| crystal | space group | case | functional | remark | result |
|---|---|---|---|---|---|
| Al7N2As5 | Cm | Si substituting for Al (site 4 of 4), 1 in 14 | DFT (r2SCAN) | - | calculated gap between filled and empty levels 0.000 eV |
| MgSc2MnO6 | R-3, No. 148 | Ca atom occupying a Mg lattice site (CaMg), 1/4 substitution | SOGGA | - | net spin moment of the cell 12 μB; largest spin moment on one atom 2.711 μB |
| CsCl-type TiCo | - | Cr atom occupying a Ti lattice site (CrTi), 1/16 substitution | DFT (r2SCAN) | - | density of states within about 0.4 eV of the Fermi level 0.575 states/eV per atom; spin polarisation near the Fermi level 63.64 %; net spin moment of the cell 16.58 μB; largest spin moment on one atom 2.939 μB |
| Y2CoPtC | P4/mmm | Ni substituting for Co, 1 in 6 | hybrid DFT (HSE06) | doubtful: it includes the strain energy of another functional's geometry | substitution energy -0.66 eV |
| Cu9GaAl2 | P4/mmm, No. 123 | Si atom occupying an Al lattice site (SiAl), 1/8 substitution | r2SCAN+SOC | doubtful: it includes the strain energy of another functional's geometry | substitution energy 0.62 eV |
| Sn4S6SeTe | R3m, No. 160 | neutral Te antisite on the S site (TeS) (site 1 of 2), relative to the pure elements, supercell of 24 atoms | SCAN+rVV10 | doubtful: it includes the strain energy of another functional's geometry | formation energy 0.91 eV |
| HfTi2Sb(001) surface | Cmcm, No. 63 | 5.9 Å thick film | DFT (r2SCAN) | - | surface energy 1.92 J/m2 |
| LaAl | Cmcm | - | DFT (LDA) | - | density of states within about 0.4 eV of the Fermi level 0.682 states/eV per atom |
| Ti2Pd2Sn | R-3m, No. 166 | - | r2SCAN+SOC | - | density of states within about 0.2 eV of the Fermi level 0.504 states/eV per atom; largest spin moment on one atom 0.832 μB; largest orbital moment on one atom, in size 0.002 μB |
| Sr3Fe2PbO9 | P-3m1 | - | LAK | - | density of states within about 0.4 eV of the Fermi level 0.104 states/eV per atom; spin polarisation near the Fermi level 74.26 %; largest spin moment on one atom 3.542 μB |
| Ba2SrCaO4 | P2/m, No. 10 | neutral Ca vacancy (VCa), simulation box of 32 atoms | DFT-PBEsol | - | net spin moment of the cell 2 μB; largest spin moment on one atom 0.348 μB |
| MgLa2NbO6(11-20) surface | R-3, No. 148 | 8.6 Å thick film | hybrid DFT (HSE06) | - | density of states within about 0.2 eV of the Fermi level 0.291 states/eV per atom |
| Ti3Sn | Pm-3m, No. 221 | - | PBEsol+DMFT | - | largest lasting moment of a d shell in the paramagnet 0.364 μB; largest instantaneous moment of a d shell 1.698 μB |
| MgPb2Sn2S5(11-20) surface | R3m, No. 160 | 4.0 Å thick film | hybrid DFT (HSE06) | - | calculated band gap 2.53 eV |
| Ga6NP5 | P3m1, No. 156 | neutral P vacancy (VP) (site 3 of 5), simulation box of 48 atoms | DFT (r2SCAN) | - | calculated widest gap near the Fermi level 0.257 eV |
| CrB-type YGe | - | - | rev-vdW-DF2 | - | density of states within about 0.2 eV of the Fermi level 0.508 states/eV per atom; mean Fermi velocity 4.650 10⁵ m/s |
| Cu2In2TeSeS2 | P1 | - | DFT-PBEsol | - | formation energy -0.37 eV/atom |
| YZn2Ga2 | P4/nmm, No. 129 | - | r2SCAN+SOC | - | density of states within about 0.2 eV of the Fermi level 0.219 states/eV per atom |
| Pb3CdSeTe3(010) surface | Amm2, No. 38 | 13.2 Å thick film | HISS | - | ionization energy 5.11 eV |
| BaIn6Ga2 | P4/mmm | - | DFT-PBEsol | - | formation energy -0.19 eV/atom |
| AuHgS | C2/m | - | MACE-MPA-0 (machine-learned potential) | - | shear modulus (Hill average) 8.21 GPa; Young's modulus (Hill average) 22.26 GPa; Poisson's ratio (Hill average) 0.356; longitudinal speed of sound in a polycrystal 2.022 km/s; transverse speed of sound in a polycrystal 0.956 km/s; elastic Debye temperature 107.5 K |
| Sr2NiCu | R3m | (11-20) surface, 8.3 Å film | BEEF-vdW | - | work function 2.92 eV |
| SrMgPd5P2 | P4/mmm, No. 123 | As atom occupying a P lattice site (AsP), 1/8 substitution | DFT (r2SCAN) | - | lattice constant a 4.189 Å; lattice constant c 8.456 Å; mean distance from the doped site to its 5 nearest neighbours 2.482 Å; change in volume per atom 0.992 % |
| BeZnHg3Te5 | P1, No. 1 | - | DFT (r2SCAN) | - | formation energy -0.31 eV/atom |
| CdHgTe2(110) surface | I-42d, No. 122 | 9.2 Å thick film | hybrid DFT (HSE06) | - | surface energy 0.17 J/m2 |
| LaAg2Sn2 | I4/mmm | (100) surface, 9.0 Å film | DFT (LDA) | doubtful: it includes the strain energy of another functional's geometry | surface energy 1.20 J/m2 |
| ZrCoC | P-62m, No. 189 | neutral Co vacancy (VCo), simulation box of 27 atoms | r2SCAN+rVV10 | - | density of states within about 0.4 eV of the Fermi level 0.265 states/eV per atom; spin polarisation near the Fermi level -2.52 %; net spin moment of the cell 9.071 μB; largest spin moment on one atom 1.345 μB |
| Ba3SiO5 | I4/mcm, No. 140 | Ru atom occupying a Si lattice site (RuSi), 1/4 substitution | r2SCAN+D3(BJ)-ATM | doubtful: differences from other cells or methods may come from unequal k-meshes, smearings or other settings | largest spin moment on one atom 1.007 μB |
| In2S3 | R-3c, No. 167 | Re atom occupying an In lattice site (ReIn), 1/12 substitution | r2SCAN+D3(BJ)-ATM | - | substitution energy 2.16 eV |
| HfZr4N | P-1, No. 2 | - | DFT (r2SCAN) | - | lattice constant a 5.656 Å; lattice constant b 6.121 Å; lattice constant c 7.670 Å; density 7.737 g/cm³; mean distance to the nearest neighbour 2.407 Å; shortest distance between two atoms 2.249 Å |
| Nb2Pd4TlGa | Pmmm, No. 47 | - | DFT (r2SCAN) | - | lattice constant a 2.912 Å; lattice constant b 5.869 Å; lattice constant c 7.676 Å; density 11.21 g/cm³; mean distance to the nearest neighbour 2.797 Å; mean distance from Tl to its 12 nearest neighbours 2.869 Å |
| Al7As5Sb2 | Imm2, No. 44 | Ge atom occupying an As lattice site (GeAs) (site 2 of 3), doped with 20% germanium | hybrid DFT (HSE06) | doubtful | calculated widest gap near the Fermi level 0.518 eV |